DFT results

* cubic In2O3, phosphorus on the indium site, In(C2) site, q = +2: HSE06 distance from P to O (the 2 nearest O) 1.55 Å, stretching force constant between P and O (the 2 nearest O) 27.9 eV/Å², distance from P to O (the 3rd to 4th nearest O) 1.58 Å, stretching force constant between P and O (the 3rd to 4th nearest O) 21.6 eV/Å², distance from P to O (the 5th to 6th nearest O) 2.85 Å, stretching force constant between P and O (the 5th to 6th nearest O) -1.9 eV/Å²
* ZnInGaO4 (space group R3m, rhombohedral), phosphorus on the gallium site, modeled as ordered, charge state q = +2: r2SCAN distance from P to O (the 3 nearest O) 1.60 Å, stretching force constant between P and O (the 3 nearest O) 17.5 eV/Å², distance from P to O (the 4th nearest O) 1.73 Å, stretching force constant between P and O (the 4th nearest O) 2.3 eV/Å², distance from P to O (the 5th nearest O) 1.83 Å, stretching force constant between P and O (the 5th nearest O) -1.9 eV/Å²